DFT results

Crystal & Space group & Case & Functional & Remark & Result \\
\hline
clean Pd(111) & - & reaction SiMe3(NMe2) → SiMe3* + NMe2* (dissociative adsorption), A = 1.05 nm² per surface cell & r2SCAN+rVV10 & this method missed its lab check on barriers; r2SCAN+rVV10's magnetism here may be an artefact & activation energy from the adsorbed state 1.23 eV; apparent barrier referenced to separated reactants -0.28 eV; reverse activation barrier Ea(rev) 0.66 eV; overall activation energy, largest rise from any state to a later one 1.23 eV \\
gas-phase dissociation ZnMe2(PMe3)⁺ → ZnMe(PMe3) + CH3⁺ & - & - & ωB97M-V//ωB97X-D3(BJ) & not checked against measurements & energy of dissociation at 0 K 5.67 eV \\
gas-phase reaction Pb(NMe2)2 → PbH(NMe2) + MeN=CH2 & - & - & ωB97M(2)//PBE0-D3(BJ) & not checked against measurements & molar enthalpy of reaction, Δ_rH_m, at 298 K 108.9 kJ mol⁻¹ \\
dissociative electron ionisation of an isolated GaOBr molecule into GaBr⁺, atomic oxygen and 2 outgoing electrons & - & - & CCSD(T)//ωB97X-D3(BJ) & not checked against measurements & thermochemical onset at 0 K 12.84 eV \\
clean Mo(110) & - & reaction Mo(PhEt)2 → C16H19Mo* + H* (by C-H scission; Mo(PhEt)2 = bis(ethylbenzene)molybdenum) at a full inhibitor layer of butylphosphonic acid (bound by BuPO3H2 → PC4H10O3* + ½ H2; 5.9 per nm²), less one molecule per cell,, 1.54 nm² slab cell, gas phase at 10 Pa & transition-state theory on optB88-vdW//r2SCAN+rVV10 & not checked against measurements; a structure isn't fully relaxed; from a constrained structure, not a true saddle; the final products' energy is unknown; the reference layer relaxed to a lower form; with estimated vibrations & log₁₀ of the net reaction rate per surface site (s⁻¹) at 150 °C, side reactions ignored -51.1; log₁₀ of the net reaction rate per surface site (s⁻¹) at 250 °C, side reactions ignored -41.8; log₁₀ of the net reaction rate per surface site (s⁻¹) at 350 °C, side reactions ignored -35.4 \\
O2 adsorbed on Ru(0001) precovered with 2.9 C2H5 per nm² & - & 1.02 nm² cell & rev-vdW-DF2 & this method missed its lab check on clean surfaces; an adsorbed state may be short-lived; it may split as it lands; the search may have missed a lower arrangement of the layer & adsorption energy E_ads (negative = bound) -2.25 eV \\
gas-phase reaction Mg(dmamp)2 → Mg(dmamp) + dmamp & - & dmamp: 1-dimethylamino-2-methyl-2-propoxo & PBE0-D3(BJ) & - & length of the Mg-O bond to the dissociating ligand before dissociation 1.879 angstrom; length of the Mg-N bond to the dissociating ligand before dissociation 2.171 angstrom; overall Wiberg-Mayer bond order between the leaving ligand and the rest of the complex 0.36; q_Bader(leaving ligand) in the reactant -0.86 e; electronic dissociation energy to unrelaxed fragments 512 kJ mol⁻¹ \\
gas-phase reaction AlEt2Cl + HF → AlEt2F + HCl & - & - & ωB97M(2)//PBE0-D3(BJ) & not checked against measurements; the saddle lies below the separated products; the reactants first form a complex; the barrier from the reactants' complex may be much higher & ΔH^‡ at 298 K for one step, referenced to isolated reactants -34.3 kJ mol⁻¹ \\
product complex of the gas-phase protolysis WH2Cp2 + HI → WH2CpI + CpH & - & spin singlet & ωB97X-D3(BJ) & - & H–C separation for the bond created by the reaction 1.10 angstrom; H-C Mayer bond order (bond formed by the reaction) 0.95 \\
gaseous HfF2Cl2⁻ & - & doublet, anion of: dichlorodifluorohafnium & ωB97X-D3(BJ) & - & zero point energy (ZPE) 0.142 eV; lowest normal-mode frequency (harmonic) 68 1/cm; highest harmonic frequency 570 1/cm \\
beta-MoB & Cmcm & r2SCAN structure, axes c < a < b & PBEsol + Boltzmann transport with a constant mean free path & the same calculation in r2SCAN missed its lab check & ordinary Hall coefficient for B ∥ a and ωcτ ≪ 1 at 295 K (RH < 0 for electrons) -0.739 ×10⁻¹⁰ m³/C; ordinary Hall coefficient for B ∥ b and ωcτ ≪ 1 at 295 K (RH < 0 for electrons) -0.745 ×10⁻¹⁰ m³/C; normal Hall coefficient at 295 K in a weak magnetic field parallel to c (negative for n-type conduction) -1.39 ×10⁻¹⁰ m³/C; direction-averaged ordinary low-field Hall coefficient RH at 295 K (negative for electrons) -0.959 ×10⁻¹⁰ m³/C \\
a-InGaZnO4 (cooling rate 3 K/ps) & - & O atom (bonded to 2 In and 2 Ga; 2.84 Å from the defect) at an O vacancy holding one H (charge -1; as H on metal; the missing O was bonded to 3 In; nearest metals In at 1.9 Å, In at 1.9 Å, In at 2.0 Å, Zn at 2.9 Å and Ga at 3.5 Å) & LAK on r2SCAN geometries & such values missed their lab check; a learned potential made the glass; metals trap two of the electrons, and in HSE06 such forms are almost never as stable as charge +1; includes a lasting rearrangement of the glass & C_Q(¹⁷O) -3.70 MHz \\
In-Ga-O in the amorphous phase (In:Ga at. ratio 3:1) & - & O atom (bonded to 2 In and 1 Ga; to 3 In and 1 Ga without the defect; 1.79 Å from the defect) at an O vacancy (charge +2; the missing O was bonded to 3 In; nearest metals In at 2.3 Å, In at 2.5 Å, In at 2.6 Å, In at 2.6 Å and Ga at 3.5 Å) & LAK on r2SCAN geometries & such values missed their lab check; a learned potential made the glass & C_Q(¹⁷O) 5.75 MHz \\
HCl on unpassivated Ge(111) (2×2) with adatoms and rest atoms & - & molecular adsorption, coverage 0.60 nm⁻² & ωB97M-V//r2SCAN+rVV10 & the same calculation in r2SCAN+rVV10 missed its lab check & adsorption energy (negative if bound) -0.27 eV \\
hydroxylated α-Al2O3(0001), with 15.3 bridging OH per nm² & - & surface O atom (bonded to H and Al, and to Al of the adsorbate; donating 2 H bonds to O; 0.2 Å above the adsorbate-free surface's top heavy atom) beside the adsorbed product of the step O-H* + O-AlEt2* → (O)2AlEt* + C2H6 (earlier: AlEt3 monomer binds at O-H and loses Et as C2H6), coverage 0.73 per nm² & PBEsol ΔSCF on r2SCAN+rVV10 geometries & its lab check passed, but had no case like this; the product may have lower forms & binding energy Eb of the oxygen 1s level with respect to the vacuum level of the surface without adsorbates (calibrated to one measured line) 536.22 eV; ΔBE(O 1s) vs. the substrate peak 1.88 eV \\
O vacancy near the amorphous ZrO2/amorphous SiO2 interface & - & 1.2 Å into the amorphous ZrO2 from interface 1, total charge +2, reaction: H in the O vacancy + H on a nearby anion → the vacancy + H2 & r2SCAN + transition-state theory with a kT/h prefactor & one path at one site in one model; an end point may not be fully relaxed; not checked against measurements & base-10 logarithm of the zero-point-corrected forward rate in s⁻¹ at 125 °C 7.7; base-10 logarithm of the zero-point-corrected forward rate in s⁻¹ at 400 °C 10.1; log10 of the reverse-reaction rate per second with zero-point vibrational energy correction, 125 °C -2.8; log10 of the reverse-reaction rate per second with zero-point vibrational energy correction, 400 °C 3.8 \\
diamond cubic Si & Fd-3m & interstitial As, charge 0, spin 1/2, about Cs symmetry, nucleus: Si with 1 As at 2.27 Å and 3 Si at 2.31 to 2.36 Å, 2.27 Å from the atom with the most spin & PBEsol on HSE06 geometries & the isotropic part lacks core polarization & isotropic HFCC of ²⁹Si 6.23 MHz; ²⁹Si anisotropic hyperfine parameter b (with A∥ = a + 2b) 0.48 MHz \\
breaking of the Ge-Si bond in a cluster model of SiGe, Ge(GeH3)(SiH3)(OH)-SiH3, on reaction with F⁻ in the aqueous phase & - & 1 M etchant, +3 explicit H2O, direct reaction, no adduct formed & ωB97M-V/SMD//B3LYP-D4 & this method missed its lab check; rough, as its top isn't a saddle; ωB97M-V's barriers for Ge and SiGe are far above those from measured etch rates & free energy of activation ΔG_act (25 °C, max. rise from reactants or any prior minimum) 140.4 kJ mol⁻¹; log10 of the reaction rate per bond in 1/s from the Eyring equation at 25 °C with 1 M etchant -11.8; log k2 (Eyring, per bond, k2 in M⁻¹ s⁻¹, 25 °C, infinite dilution) -11.8 \\
a 7-layer stack of WS2 in AbA BcB CaC AbA BcB CaC AbA stacking & - & sites lettered from the bottom, anions in capitals & r2SCAN+rVV10 & - & a (constrained to the monolayer lattice constant aML) 3.173 angstrom; electrostatic potential jump from the vacuum below to the vacuum above -328.3 mV; out-of-plane 2D polarization (positive upward) -2.907 pC/m \\
aqueous cleavage of the Si-O bond of SiF3-OSiH3 (a cluster model of SiO2) by water (helped by NH4⁺) & - & 1 M etchant, 3 more waters treated explicitly, associative channel & r2SCAN-D4/SMD//B3LYP-D4 & this method missed its lab check & G(INT3, adduct) − G(separated reactants) at 25 °C 27.3 kJ mol⁻¹; ΔG‡ of TS4 (Si–O bond scission) measured from the separated reactants at 25 °C 36.6 kJ mol⁻¹; free energy of the product complex with respect to the isolated reactants at 25 °C 25.2 kJ mol⁻¹ \\
Ti(N(CH3)2)Cp adsorbed on Si-terminated TiSi(210) (axes b < c < a) & - & - & r2SCAN+rVV10//rev-vdW-DF2 & the same calculation in rev-vdW-DF2 missed its lab check & formation energy taking Ti(s), CH4(g), NH3(g) and H2(g) as the reference states 5.26 eV \\
cubic BAs & F-43m & W on B's site, charge -1, W relaxed off the site, like an interstitial beside a vacancy & DFT-HSE06 & rough, as its electronic state depends on the k-points; rough, as it relaxed to another structure than r2SCAN's; that move may be an artifact of one k-point & d(W–As) for the 7th closest As atom among the neighbours of W and of its initial site 4.10 angstrom; longitudinal spring constant between tungsten and its 7th nearest arsenic atom among the neighbors of its relaxed and initial positions 0.8 eV/Å² \\
In-Zn-O in the amorphous phase (In:Zn at. ratio 1:3) & - & Zn atom (neighbours O at 1.90, 1.91 and 1.99 Å; H at 1.70 Å; nearest metal Zn at 2.78 Å; 1.7 Å from the defect) at an O vacancy holding two H (charge +1; as two H on metals; the missing O was bonded to 2 In and 2 Zn; nearest metals Zn at 1.8 Å, Zn at 2.4 Å, In at 2.5 Å, In at 2.6 Å and Zn at 2.7 Å) & LAK on r2SCAN geometries & a learned potential made the glass; the structure isn't a minimum in HSE06; this form is never the stable one in HSE06 & site-projected s spin magnetisation (PAW sphere) -0.013 electrons; p spin population ρp inside the atom's PAW sphere 0.009 electrons; l = 2 spin population in the atom's PAW augmentation sphere 0.080 electrons \\
Li2PdIn & F-43m & - & DFT-r2SCAN & not checked against measurements & In p-state weight in the summed PDOS at EF 58 % \\
gas-phase dissociative electron attachment e⁻ + EtCOMe → CH3CHC(O)CH3⁻ + H & - & parent molecule: 2-butanone & B2GP-PLYP-D3(BJ)//ωB97X-D3(BJ) & not checked against measurements & thermochemical onset at 0 K 2.29 eV \\
hydrogenated amorphous silicon, with 10% H (modelled as H12Si108) & - & one N2 molecule, at one cell's lowest site, centred 2.61 Å from the nearest atom of the undisturbed glass, closest contact N to H 2.57 Å & r2SCAN on r2SCAN+rVV10 geometries & not checked against measurements; a learned potential made the glass; for the intact gas, which may also react with the glass & energy of solution from the gas phase (negative if energetically favourable) 0.00 eV \\
bare Cu(100) & - & H2 adsorbed, 1.01 nm² cell & r2SCAN+rVV10 & - & change in the cell's dipole moment on adsorption (positive if its positive end points outward) 0.12 e Å; ΔΦ -0.23 eV; zero-point energy (ZPE) contribution to the adsorption energy 0.08 eV; adsorption entropy ΔS_ads at 250 °C and 1 bar, harmonic approximation -96 J/(mol K) \\
CHC adsorbed on Si-terminated tetragonal MoSi2(112) & - & - & r2SCAN+rVV10//rev-vdW-DF2 & the same calculation in rev-vdW-DF2 missed its lab check & formation energy w.r.t. CH4(g) + H2(g) 2.71 eV \\
In-Zn-O in the amorphous phase (In:Zn at. ratio 1:1) & - & In atom (neighbours O at 2.06, 2.15, 2.18, 2.23 and 2.26 Å; nearest metal Zn at 3.03 Å; 2.23 Å from the defect) at an O vacancy (charge +1; the missing O was bonded to 2 In and 1 Zn; nearest metals In at 2.0 Å, Zn at 2.1 Å, In at 2.2 Å, In at 3.1 Å and In at 3.3 Å) & DFT-r2SCAN & a learned potential made the glass; it may ionize in a larger cell; this form is never the stable one in HSE06 & site-projected s spin magnetisation (PAW sphere) 0.006 electrons; p spin population ρp inside the atom's PAW sphere 0.005 electrons; l = 2 spin population in the atom's PAW augmentation sphere 0.004 electrons \\
amorphous Si3N4 film surface with NH2 and NH site densities of 4.3 and 4.3 nm⁻², respectively & - & reaction N-H* + HfCl4 → N-HfCl3* + HCl at a full inhibitor layer of 1,2-ethanedithiol (bound by ethanedithiol + NH2* → C2H5S2* + NH3; 3.4 per nm²), 1.16 nm² slab cell, gas phase at 10 Pa & transition-state theory on optB88-vdW//r2SCAN+rVV10 & not checked against measurements; from a constrained structure, not a true saddle; its edge-sharing tetrahedra may be unusually reactive; one patch of a glass that a learned potential made; the reference layer relaxed to a lower form; the slab has a lower form; with estimated vibrations & log₁₀ of the net reaction rate per surface site (s⁻¹) at 150 °C, side reactions ignored -10.7; log₁₀ of the net reaction rate per surface site (s⁻¹) at 250 °C, side reactions ignored -8.3; log₁₀ of the net reaction rate per surface site (s⁻¹) at 350 °C, side reactions ignored -7.3 \\
Hf-substituted Al0.75Sc0.25N in the zinc blende structure, 18.8% of cation sites, charge-balanced by empty cation sites (6.25% of cation sites) & - & stress-free, Al24Sc12Hf9N48 SQS supercell, one configuration & DFT-r2SCAN & not checked against measurements & total energy relative to the wurtzite structure 146.7 meV per formula unit \\
8-formula-unit SrTiO3 perovskite supercell with 4 Ca substituted for Sr & - & one quasi-random cell, (001) film at -3% biaxial strain, space group P42mc, pseudocubic axes a ≤ b & r2SCAN+rVV10 & this method missed its lab check; the perovskite cell's tilts and polarity may come from its cation order; for one orientation of the dopants; the cell is polar, so this may be a frozen ferroelectric's response; r2SCAN+rVV10 missed a lab check of how strain shifts anatase's soft mode; omits the quantum motion that keeps real SrTiO3 non-polar & a-axis soft-mode frequency 96 1/cm; soft TO mode frequency for E ∥ b 96 1/cm; soft-mode wavenumber along c 55 1/cm; soft-mode fraction of the ionic dielectric tensor component ε_ion,aa 0.20; fractional soft-mode contribution to ε_ion along b 0.20; relative weight of the soft mode in the phonon part of the permittivity (E ∥ c) 0.43 \\